SrPd2As2 (I4/mmm, tetragonal), Ag replacing Pd (Ag_{Pd}), 10% Ag doping by r²SCAN -> density of states within about 0.4 eV of the Fermi level 0.382 states/eV per atom
MgPd5P (P4/mmm), neutral Mg-on-Pd antisite (12-fold site), 28-atom cell by PBE -> density of states within about 0.4 eV of the Fermi level 0.253 states/eV per atom